Simulation summary

* InGaSSe (P-3m1): GW (G0W0@PBE) calculated smallest direct gap 1.423 eV